formula & symmetry & case & functional & remark & result \\
\hline
reaction Ru(acac)3* → Ru(acac)2* + acac* on Al-terminated RuAl(100) precovered with 14.9 Al per nm² & - & 1.61 nm² cell, acac: acetylacetonate & RPBE//rev-vdW-DF2 & the layer is metastable & activation barrier from the adsorbed reactant 0.11 eV; energy of the transition state relative to the gas-phase reactant -0.68 eV \\
h-BN & P63/mmc & Be on B's site next to C on N's site, at the measured lattice, charge +1, spin 1/2, about Cs symmetry, nucleus: N with 3 B at 1.44 to 1.45 Å, 2.48 Å from the atom with the most spin, mean of 2 alike & DD-PBE0 on HSE06 geometries & - & isotropic ¹⁴N hyperfine coupling a 3.66 MHz; axial ¹⁴N hyperfine coupling b (A∥ = a + 2b) 1.57 MHz; quadrupole coupling eQVzz/h of ¹⁴N -0.20 MHz; net spin on the atom (in its Voronoi cell) 0.026 electrons \\
amorphous InGaZnO_x (In/Ga/Zn molar ratio 5/1/3) & - & In atom (bonded to 5 O; 2.61 Å from the defect) at an O vacancy holding one H (charge +1; as H on metal; the missing O was bonded to 2 In and 2 Zn; nearest metals In at 1.9 Å, Zn at 2.0 Å, Zn at 2.4 Å, In at 2.6 Å and Ga at 3.5 Å) & HSE06 on r²SCAN geometries & such values missed their lab check, which had only other elements; a learned potential made the glass; the sign means little, as η is near 1 & quadrupole coupling C_Q of ¹¹⁵In 256 MHz \\
hydroxylated wurtzite ZnO(10-10), with 3.0 terminal OH, 3.0 bridging OH and 3.0 H2O per nm² & - & reaction O-H* + MoO2Cl2 → O-MoO2Cl* + HCl (first ligand exchange), simulation box cross-sectional area: 1.34 nm2 & r²SCAN+rVV10 & other bonds change too & zero-point correction to the activation barrier (from the adsorbed state) -0.16 eV; zero-point correction to the transition-state energy (relative to the separated reactants) -0.13 eV; zero-point correction to the reaction energy (from the separated reactants to the separated products) -0.14 eV \\
α-cristobalite SiO$_2$(101) (4.9 single silanols nm⁻²) following replacement of 1.2 OH nm⁻² by Cl & - & periodic surface cell, 1.63 nm² in area & RPBE//r²SCAN+rVV10 & - & shift of the vacuum level from the unmodified surface (against the potential deep in the slab) 0.18 eV \\
bare W(110) & - & one impact of a neutral 50 eV Ar atom, incident along the normal, on a line that passes 1.57 Å from W at the top and 1.69 Å from W at the top, slab at 0 K, depths below the host's highest atom, negative above it & r²SCAN molecular dynamics & one trajectory, not a mean & kinetic energy of the slab (at 108.4 fs) 13.72 eV; kinetic energy of the slab (at 153 fs) 6.87 eV; kinetic energy of the slab (at 655.4 fs) 7.25 eV \\
amorphous HfO$_2$ with 6.7 F atoms/nm² & - & Ru atom (bonded to 10 C) of intact adsorbed Ru(EtCp)2, θ = 0.84 nm⁻² & r²SCAN+rVV10 & one small patch, and a learned potential made the glass; the surface is metastable, as it has a lower form & shortest bond length Ru-C 2.14 Å; longest bond length Ru-C 2.21 Å; height above the adsorbate-free surface's top heavy atom 0.8 Å \\
amorphous Ga-Zn oxide (Ga:Zn = 1:5) & - & O atom (neighbours Zn at 1.83 Å (which has 4 O), Zn at 1.90 Å (4 O), Zn at 1.90 Å (4 O); 3.15 Å from the defect) at an O vacancy (charge 0; the missing O was bonded to 4 Zn; nearest metals Zn at 1.4 Å, Zn at 1.9 Å, Zn at 1.9 Å, Ga at 3.3 Å and Zn at 3.5 Å) & LAK with a full core hole on r²SCAN geometries & such values missed their lab check; a learned potential made the glass & shift of the onset of the O K-edge absorption (relative to the same atom without the defect) -0.28 eV; shift of the centroid of the O K-edge absorption (relative to the same atom without the defect) 0.00 eV \\
reaction Ru(C2H5)Cp(CO)2* → Ru(C2H5)Cp(CO)* + CO* on Ru(10-11) & - & - & harmonic transition-state theory on RPBE//rev-vdW-DF2 & the saddle is mainly another motion than the bond's breaking & log10 of the forward rate constant in s⁻¹ (200 °C) 10.7; log10 of the forward rate constant in s⁻¹ (300 °C) 11.1; log10 of the forward rate constant in s⁻¹ (400 °C) 11.4 \\
bare Ag(111) substrate & - & ordered monolayer of the amine C8H19N (R-NH2 → RNH2*, R = octyl), 3.97 molecules/nm², 2 per cell & rev-vdW-DF2 & not checked against measurements & work function of the uncoated surface 4.78 eV \\
the aqueous equilibrium [TiO(OH)4]²⁻ + C6H6O3 ⇌ [TiO(C6H5O3)(OH)3]²⁻ + H2O & - & ligand, in any protonation state: maltolate & ωB97M-V/SMD//B3LYP-D4 with 12 explicit outer waters & not checked against measurements, and ωB97M-V/SMD's mean absolute error on binding constants is 2.5 log units & log10 of the equilibrium constant at 25 °C 5.9; standard Gibbs energy of reaction at 25 °C -33.7 kJ/mol \\
hydroxylated α-Al2O3(0001), with 15.3 bridging OH per nm² & - & reaction O-H* + Cu(hfac)(vtms) → O-Cu(vtms)* + Hhfac (first ligand exchange; vtms = vinyltrimethylsilane), 1.37 nm² cell & r²SCAN+rVV10 & not checked against measurements & adsorption energy before reaction (negative if bound) -1.56 eV; reaction energy (from the separated reactants to the separated products) 0.69 eV; reaction energy (from the separated reactants to the separated products, at the best site found) 0.39 eV; reaction energy (from the separated reactants to the adsorbed products, before desorption) -0.15 eV; desorption energy of the gaseous product 0.84 eV \\
reaction Co(iPr-dad)2* → Co(iPr-dad)* + iPr-dad* on Co/Si-terminated CoSi2(110) & - & iPr-dad: 1,4-diisopropyl-1,4-diazabutadiene & rev-vdW-DF2 & this method missed its lab check & activation barrier from the adsorbed reactant 0.63 eV; energy of the transition state relative to the gas-phase reactant -1.01 eV \\
hydroxylated ($\bar{1}$11) surface of monoclinic ZrO$_2$ with 4.5 bridging OH groups per nm² & - & surface Zr atom (bonded to 6 O, and to C of the adsorbate; 1.2 Å below the adsorbate-free surface's top heavy atom) beside intact adsorbed 1,3-dimethylimidazol-2-ylidene, θ = 0.75 nm⁻² & HSE06 ΔSCF on r²SCAN+rVV10 geometries & its lab check passed, but had no case like this; its calibration, in a metal, may not carry over; a bond of the surface opens; less sure for a transition metal in a compound & core-level Zr 3d5/2 binding energy (from the vacuum level of the adsorbate-free surface, calibrated to one measured line) 186.26 eV \\
F on O's site in amorphous Ga-Zn oxide (Ga:Zn = 2:1) & - & mean over sites & HISS & a learned potential made the glass; not checked against measurements; a lower hop is often missed; one hop doesn't show how mobile it is & lowest single-hop barrier (charge +1, F moves to another place) 1.69 eV \\
amorphous InGaZnO_x (In/Ga/Zn molar ratio 3/2/1) & - & O atom (neighbours Ga at 1.85 Å (which has 3 O), Zn at 1.93 Å (4 O), In at 2.11 Å (5 O); 3.3 Å from the defect) at an O vacancy holding one H (charge 0; as H on metal; the missing O was bonded to 2 In, 1 Ga and 1 Zn; nearest metals Zn at 1.9 Å, Ga at 2.0 Å, In at 2.5 Å, In at 3.0 Å and In at 3.6 Å) & r2SCAN & a learned potential made the glass; it may ionize in a larger cell; this form is never the stable one in HSE06 & net s spin on the atom (in its PAW sphere) 0.012 electrons; net p spin on the atom (in its PAW sphere) 0.045 electrons \\
zinc-blende GeSi & - & P$_{\mathrm{Ge}}$–Sb$_{\mathrm{Si}}$, an ordered alloy, charge +1, spin 1/2, about C3v symmetry, nucleus: Si with 4 Ge at 2.39 to 2.40 Å, 9.64 Å from the atom with the most spin, mean of 3 alike & r²SCAN on HSE06 geometries & - & net spin on the atom (in its Voronoi cell) 0.006 electrons \\
an O vacancy with 2 N in place of 2 O beside it near the interface of amorphous SiO2 on amorphous InGaZnO4 & - & 2.2 Å into the amorphous InGaZnO4 from interface 1 & HISS & one site in one model; shallow levels aren't counted & stable charge with the Fermi level at the VBM of amorphous InGaZnO4 2 e; stable charge with the Fermi level at the CBM of amorphous InGaZnO4 0.00 e \\
Si on Hf's site near the interface of monoclinic HfO2(001) on amorphous SiO2 & - & in monoclinic HfO$_2$, 5.8 Å from interface 1, at a 7-O coordinated site & r2SCAN & one site in one model; includes a wider rearrangement of the stack; involves a charge at which the stack's own anions bond to each other; the same calculation in HSE06 missed its lab check & transition level above valence band of monoclinic HfO2 (+2/0) 0.31 eV \\
GaN & - & Mn$_{\mathrm{Ga}}$–V$_{\mathrm{N}}$, charge +1, spin 2, about Cs symmetry, nucleus: Mn with 3 N at 1.92 to 1.93 Å, part of the defect and with the most spin & DD-PBE0 on HSE06 geometries & transition-metal guests' couplings missed their lab check; the orbital term is left out, and may be large & isotropic ⁵⁵Mn hyperfine coupling a -30.7 MHz; axial ⁵⁵Mn hyperfine coupling b (A∥ = a + 2b) 18.7 MHz \\
amorphous InGaZnO_x (In/Ga/Zn molar ratio 2/1/3) & - & O atom (bonded to 1 In and 2 Zn; 2.97 Å from the defect) at interstitial H (charge +1; as a hydroxyl; nearest metals Zn at 2.4 Å, In at 2.7 Å, In at 2.7 Å, Zn at 2.9 Å and Zn at 3.0 Å) & LAK on r²SCAN geometries & such values missed their lab check; a learned potential made the glass & quadrupole coupling C_Q of ¹⁷O 4.49 MHz \\
substitutional In on an Al site near the amorphous Al$_2$O$_3$/amorphous InGa$_3$Zn$_2$O$_8$ interface & - & 1.4 Å from interface 1 in a-Al$_2$O$_3$, coordinated by 4 O & HSE06 & one site in one model; shallow levels aren't counted & stable charge across the gap of amorphous InGa3Zn2O8 0.00 e \\
ZnF$_2$(110) & - & ligand transfer F* + SiBr4 → Br* + SiFBr3, which hands Br to a top Zn atom (originally bonded to 5 F), periodic surface cell, 1.65 nm² in area & transition-state theory on RPBE//r²SCAN+rVV10 & r2SCAN+rVV10 missed its lab check on barriers & log10 of the rate of crossing the barrier in s⁻¹ (from the gas at 1 Torr, per free site, 150 °C) -13.0; log10 of the rate of crossing the barrier in s⁻¹ (from the gas at 1 Torr, per free site, 250 °C) -10.5; log10 of the rate of crossing the barrier in s⁻¹ (from the gas at 1 Torr, per free site, 350 °C) -8.7 \\
Mg at the coincidence interface of Mo(110) with β-Si3N4(0001) & - & one solute atom per 1.05 nm², matched at 15:2 surface cells, rotated by 19.5°, Si3N4 strained by 3.6% and 1.5% & r2SCAN & not checked against measurements; an idealized interface, with no sites tried inside the Si3N4; the fracture surfaces are metastable; the parted face has a broken bond, near which the guest sits; includes a transfer of charge that parted faces wouldn't have & free-surface segregation energy from a substitutional site in bulk Mo (negative if bound) (solute on the Si3N4 fracture surface) -4.05 eV \\
Ti-substituted 2H-MoSe$_2$ (P63/mmc, 4.17% of Mo replaced, N_Ti = 6.7×10²⁰ cm⁻³) & - & bulk layered structure, periodically repeated neutral impurities, r2SCAN+rVV10 lattice of the pure host, spin-orbit coupling not included & TASK on r²SCAN+rVV10 geometries & not checked against measurements; its carriers are neither clearly free nor bound & energy of the conduction valley at 0.25 of the way from K to H relative to the band edge (undoped host) 0.032 eV; change on doping in the energy of the conduction valley at 0.25 of the way from K to H relative to the band edge 0.007 eV; depth of the valence valley at K below the valence band edge (undoped host) 0.330 eV \\
amorphous In-Zn oxide (In:Zn = 1:2) & - & O atom (bonded to 2 In and 1 Zn; 2.90 Å from the defect) at an O vacancy with one H 2.4 Å away (charge -1; as H on metal; the missing O was bonded to 2 In and 2 Zn; the metals nearest to the vacant site are In at 1.8 Å, Zn at 2.2 Å, In at 2.4 Å, Zn at 2.4 Å and Zn at 3.5 Å) & r2SCAN & not checked against measurements; a learned potential made the glass; it may ionize in a larger cell; metals trap two of the electrons, and in HSE06 such forms are almost never as stable as charge +1; without the cell's charged background, about 0.2 eV higher per unit of positive charge; with the core hole its sign may differ & initial-state O 1s binding-energy shift (relative to its element's mean in the defect-free film) 0.25 eV; initial-state O 1s binding-energy shift (relative to the same atom without the defect) -0.14 eV \\
amorphous In-Ga oxide (In:Ga = 2:1) & - & In atom (bonded to 6 O at 2.09 to 2.34 Å), defect-free, quenched sample 7 & r²SCAN with semicore states & such values missed their lab check, which had only other elements; a learned potential made the glass & quadrupole coupling C_Q of ¹¹⁵In -205 MHz \\
β-phase Si$_3$N$_4$ (0001) surface with areal densities of 6.0 NH$_2$/nm² and 6.0 NH/nm² & - & loss peak (mostly the twist of CH2 bonded to C and N) in the infrared difference spectrum (after less before, reacting groups only, field normal to the surface, 20 cm-1 line width) of the step N-Hf(NH2)(NEtMe)2* + NH3 → N-Hf(NH2)2(NEtMe)* + HNEtMe (earlier: Hf(NEtMe)4 binds at N-H and loses NEtMe as HNEtMe, then NH3 replaces the grafted group's NEtMe with NH2, releasing HNEtMe), computational cell 1.5 nm² in area & r²SCAN+rVV10 & such values missed their lab check in r2SCAN+rVV10; the product may have lower forms & harmonic wavenumber 1331 cm-1 \\
Ni(CH$_3$CH(CH$_3$)NCHCHNC(CH$_3$)CH$_3$)* on Al-terminated Ni$_2$Al$_3$(10$\bar{1}$1) & - & - & r²SCAN+rVV10//rev-vdW-DF2 & the same calculation in rev-vdW-DF2 missed its lab check & formation energy (against Ni(s), CH4(g), NH3(g) and H2(g)) 6.19 eV \\
the reaction CH3CH2OH* → CH3CH2O* + H* on Mo(110) precovered with 3.6 PF3 per nm² & - & 1.12 nm² cell & harmonic transition-state theory on rev-vdW-DF2 & this method missed its lab check on clean surfaces' barriers; any barrier to entering the layer is left out & log10 of the reaction probability per collision from the gas (300 °C, if the layer doesn't block it) 0.0 \\
4H polytype of SiC (P6₃mc) in which vanadium occupies 1.56% of the silicon sites (7.6×10²⁰ dopants per cm³) & - & neutral impurity under periodic boundary conditions, cubic-like (k) site surrounded by 4 C, site-symmetry group m (C$_s$), cell held at the undoped r2SCAN lattice, without spin-orbit coupling & LAK on r²SCAN geometries & not checked against measurements; another form is close in energy, and other methods may prefer it & calculated mean energy of the lowest majority-spin V d level in the gap (above the valence band edge) 1.09 eV; calculated bottom of the lowest majority-spin V d level in the gap (above the valence band edge) 1.06 eV; calculated top of the lowest majority-spin V d level in the gap (above the valence band edge) 1.12 eV; filling of the lowest majority-spin V d level in the gap 100 %; share on V of the lowest majority-spin V d level in the gap 82 % \\
cubic Y2O3 & Ia-3 & Sn on Y's site, on the Y site with 6 O neighbours at a mean 2.28 Å, net spin 1 μB at charge 0 and 0 μB at charge -1 & DD-r²SCAN & one charge is never the lowest (negative U); such values missed their lab check & relaxation energy (charge 0, from the geometry of charge -1) 1.49 eV; Huang Rhys factor (charge 0, from the geometry of charge -1) 36; effective phonon energy (charge 0, along the 0/-1 configuration coordinate) 38 meV; relaxation energy (charge -1, from the geometry of charge 0) 1.46 eV; Huang Rhys factor (charge -1, from the geometry of charge 0) 37; effective phonon energy (charge -1, along the 0/-1 configuration coordinate) 35 meV \\